Simulation summary

Calculations on an O atom (bonded to 2 In and 1 Zn at 1.99 to 2.14 Å) in amorphous In-Ga-Zn oxide (In:Ga:Zn = 2:1:2) (defect-free, quenched sample 4) with r2SCAN with semicore states (remark: such values missed their lab check; a learned potential made the glass; the sign means little, as η is near 1) yield an electric quadrupole coupling constant C_Q of the O-17 nucleus of -5.36 MHz.